Computed values

According to HSE12s, intermetallic MnAu2Sn (space group Fm-3m, no. 225) has a N(E) within ~0.2 eV of EF of 0.215 states/eV per atom, a spin polarisation in the vicinity of the Fermi level of -23.61 % and a max. atomic spin moment ms of 4.497 Bohr magnetons.
At the rev-vdW-DF2 level, Mg3RuPd2InGa2 (space group Amm2, no. 38) shows a N(E) within ~0.2 eV of EF of 0.362 states/eV per atom.
According to r2SCAN-L, intermetallic CuAg (space group Pmma, no. 51) has a N(E) within ~0.2 eV of EF of 0.331 states/eV per atom.
At the MS-B86bl level, ScTaCoSi2 (scandium tantalum cobalt silicide) (space group C2/m, no. 12) (-1% biaxial strain parallel to (010)) shows a N(E) within ~0.2 eV of EF of 0.605 states/eV per atom.
At the hybrid DFT (HSE06) level, Sr2PtCoSi2 (strontium platinum cobalt silicide) (space group P-4m2, no. 115) (under biaxial strain of +1.6% in the (001) plane, other dimensions fixed) shows a N(E) within ~0.2 eV of EF of 0.269 states/eV per atom.
At the MS0 level, intermetallic ZrCoNiZn (space group F222, no. 22) (+3% biaxial strain parallel to (110)) shows a N(E) within ~0.2 eV of EF of 0.494 states/eV per atom and a ⟨vF⟩ of 3.949 10⁵ m/s.
At the GFN1-xTB (tight binding) level, NbMo2S3Se3 (space group Cm, no. 8) shows a N(E) within ~0.2 eV of EF of 0.671 states/eV per atom.
According to MS-B86bl, ordered RhPdSb0.5As0.5 (space group P4mm, no. 99) has a N(E) within ~0.2 eV of EF of 0.158 states/eV per atom.
At the DFT (LDA) level, intermetallic Ti5Sn (space group Cmmm, no. 65) (remark: doubtful: the average over energy may be far from the value at the Fermi level itself, and can even change the other way) shows a N(E) within ~0.2 eV of EF of 1.264 states/eV per atom.
At the r2SCAN+D3(BJ) level, RbTaH6 (space group Pmmm) (at 2.5 GPa) shows a N(E) within ~0.2 eV of EF of 0.233 states/eV per atom.
At the DFT-PBEsol level, NiIr2Se4 (space group C2/m) (-1.6% uniaxial strain along [001]) shows a N(E) within ~0.2 eV of EF of 0.690 states/eV per atom, an E(ε) − E(0) of 1.311 meV/atom and a uniaxial normal stress (compression negative) of -1.534 GPa.
According to rev-vdW-DF2+SOC, Mn2CrSe4 (manganese chromium selenide) (space group P-42m, no. 111) (remark: doubtful: the run may have ended in a false, metastable or unconverged electronic or spin state) has a N(E) within ~0.2 eV of EF of 1.121 states/eV per atom, a max. atomic spin moment ms of 3.539 Bohr magnetons and a largest magnitude of the atomic orbital moment μL of 0.036 Bohr magnetons.
According to DFT (LDA), fcc copper has a N(E) within ~0.2 eV of EF of 0.287 states/eV per atom and a ⟨vF⟩ of 11.18 10⁵ m/s.
At the hybrid DFT (HSE06) level, intermetallic Ti7Ni (space group Im-3m, no. 229) shows a N(E) within ~0.2 eV of EF of 1.524 states/eV per atom.
At the MS-B86bl level, intermetallic PtNi5 (space group P-62m, no. 189) shows a N(E) within ~0.2 eV of EF of 1.133 states/eV per atom, a spin polarisation in the vicinity of the Fermi level of -71.81 % and a max. atomic spin moment ms of 0.781 Bohr magnetons.
According to DFT-PBEsol, Zn4HgO5 (space group I4/m) has a N(E) within ~0.2 eV of EF of 0.102 states/eV per atom.
According to SG4, Ca2ZnIn2 (space group C2/m) has a N(E) within ~0.2 eV of EF of 0.564 states/eV per atom.
At the DFT-PBEsol level, CoReAs2 (space group P63/mmc) shows a N(E) within ~0.2 eV of EF of 0.647 states/eV per atom, a Voigt–Reuss–Hill shear modulus of 56.72 GPa, a Hill Young's modulus EH of 155.4 GPa, a second-order elastic constant C11 of 221.8 GPa, a second-order elastic constant C12 of 187.9 GPa and a second-order elastic constant C13 of 161.6 GPa.
At the DFT (LDA) level, ordered SnS1.5Te0.5 (space group P3m1, no. 156) shows a N(E) within ~0.2 eV of EF of 0.258 states/eV per atom.
According to hybrid DFT (HSE06), Hf3TiBi2As2 (space group P3m1) has a N(E) within ~0.2 eV of EF of 0.216 states/eV per atom.
At the DFT (LDA) level, intermetallic Sc5Ag4Cd (space group P4/mmm, no. 123) (using the Sc5Ag4In cell parameters) shows a N(E) within ~0.2 eV of EF of 0.942 states/eV per atom.
According to HSE12s, Mg3RuPd2Ge3 (magnesium ruthenium palladium germanide) (space group P-62m, no. 189) has a N(E) within ~0.2 eV of EF of 0.357 states/eV per atom.
According to optB88-vdW, intermetallic YRuPt (space group Imma, no. 74) has a N(E) within ~0.2 eV of EF of 0.735 states/eV per atom.
At the optB88-vdW level, A15 trimolybdenum silicide (space group Pm-3n, no. 223) (-4.5% [001] uniaxial strain, lateral dimensions fixed) (remark: doubtful) shows a N(E) within ~0.2 eV of EF of 0.492 states/eV per atom.
At the rSCAN level, rock-salt InAs (space group Fm-3m) shows a N(E) within ~0.2 eV of EF of 0.547 states/eV per atom and a ⟨vF⟩ of 7.955 10⁵ m/s.
At the rev-vdW-DF2 level, CsLiIrCl6 (cesium lithium iridium chloride) (space group P312, no. 149) shows a N(E) within ~0.2 eV of EF of 0.758 states/eV per atom, a spin polarisation in the vicinity of the Fermi level of -76.42 % and a max. atomic spin moment ms of 0.597 Bohr magnetons.
At the TPSS level, Sc4AsSe4 (space group C2/m, no. 12) (using the Sc4AsTe4 cell parameters) shows a N(E) within ~0.2 eV of EF of 0.409 states/eV per atom.
At the DFT (r2SCAN) level, intermetallic NiPt4Ag3 (space group P3m1, no. 156) shows a N(E) within ~0.2 eV of EF of 0.718 states/eV per atom and a spin polarisation in the vicinity of the Fermi level of -6.09 %.
At the DFT (LDA) level, TiPt2Si6 (space group P-3m1) (on the lattice of TiNi2Si6) shows a N(E) within ~0.2 eV of EF of 0.399 states/eV per atom.
According to DFT (r2SCAN), TiPtNi2Ge2 (titanium platinum nickel germanide) (space group P4mm, no. 99) has a N(E) within ~0.2 eV of EF of 1.006 states/eV per atom, a Voigt–Reuss–Hill shear modulus of 38.19 GPa, a Hill Young's modulus EH of 106.9 GPa, a second-order elastic constant C11 of 221.6 GPa, a second-order elastic constant C12 of 132.9 GPa and a second-order elastic constant C13 of 156.2 GPa.
According to DFT-PBEsol, intermetallic MgZrCo2 (space group Fm-3m, no. 225) (+1.5% biaxial strain parallel to (110)) has a N(E) within ~0.2 eV of EF of 0.428 states/eV per atom, a ⟨vF⟩ of 3.244 10⁵ m/s, an E(ε) − E(0) of 4.904 meV/atom and a mean biaxial stress (tension positive) of 3.721 GPa.
At the r2SCAN+SOC level, CaIrO3 (space group P6322) (at 2 GPa) shows a N(E) within ~0.2 eV of EF of 0.344 states/eV per atom.